orthorhombic WB2 (Pmmn) / GGA-PBEsol / resistivity at 300 K of a square wire 8 nm wide: 24.6 μΩ cm
tetragonal Ni2CoMo (I4/mmm) / GGA-PBEsol / resistivity at 300 K of a square wire 8 nm wide: 28.6 μΩ cm
rhombohedral Sc2AsSe (R-3m) / GGA-PBEsol / resistivity at 300 K of a square wire 8 nm wide: 35.2 μΩ cm
SnP (I4mm) / GGA-PBEsol / resistivity at 300 K of a square wire 8 nm wide: 17.1 μΩ cm
rhombohedral PdIrLi2 (R-3m) / GGA-PBEsol / resistivity at 300 K of a square wire 8 nm wide: 9.6 μΩ cm
B11 AuTi / GGA-PBEsol / resistivity at 300 K of a square wire 8 nm wide: 25.9 μΩ cm
hexagonal In5TaS2 (P-6m2) / GGA-PBEsol / resistivity at 300 K of a square wire 8 nm wide: 26.0 μΩ cm
hexagonal In2Sr (P63/mmc) / GGA-PBEsol / resistivity at 300 K of a square wire 8 nm wide: 76.3 μΩ cm